First-principles data

* rhombohedral strontium nitride hydride (Sr2NH) [R-3m], (10-10) facet, 5.4 Å thick film: r²SCAN electron affinity (EA) 2.06 eV
* MoTe2, sheet: LDA electron affinity (EA) 4.21 eV
* tetragonal BeCu2Br4(100) slab [I-42m], 14.0 Å thick film: r²SCAN electron affinity (EA) 3.18 eV
* trigonal Ca2PbI6 [P-31m], sheet, 1 layer thick: vdW-DF3-opt1 electron affinity (EA) 3.17 eV
* Na2InGaSe4 [I-4], (100) surface, 13.4 Å film: optB88-vdW electron affinity (EA) 4.27 eV
* SnPtO4, sheet: HSEsol electron affinity (EA) 4.77 eV
* trigonal ordered AlP0.25As0.75(11-20) slab [P3m1], 7.9 Å thick film: HISS electron affinity (EA) 3.63 eV
* HgZn4S2Te3 [R3m], (11-20) surface, 8.3 Å film: LDA electron affinity (EA) 3.82 eV
* wurtzite boron monophosphide(10-10) slab, 11.0 Å thick film: LDA electron affinity (EA) 4.71 eV
* tetragonal Rb2TeO2F4(101) slab [I4/m], 10.2 Å thick film: GGA-PBEsol electron affinity (EA) 3.07 eV
* MgCd2HgTe4, (11-20) film, approx. thickness 9 Å, Se instead of the outermost Te: LDA electron affinity (EA) 4.66 eV
* monoclinic CsC2N5(001) slab [C2/c], 9.0 Å thick film: HSE12 electron affinity (EA) 1.37 eV